Crystal; Space group; System; Functional; Remark; Defect formation energy [eV]
Na2NiVF7; Imma; neutral V vacancy, 44-atom cell, from the pure elements; PBEsol; "not the ground state; doubtful: two programs disagree under PBEsol"; 5.73
orthorhombic Ga3In3PSb5; Pmm2, orthorhombic; neutral gallium-on-antimony antisite defect (Ga_Sb) (site 2 of 3), 24-atom cell, μ_i = μ_i(pure element); SevenNet-0 (machine-learned potential); -; 0.68
In2Ga4As5Sb; Pm; neutral In vacancy (next to 4 As), 24-atom cell, from the pure elements; PBEsol; doubtful; 2.66
GeSi15; Pmm2; neutral Si vacancy (site 10 of 11), 32-atom cell, Ge-rich; HSE06; doubtful: it includes the strain energy of another functional's geometry; 4.19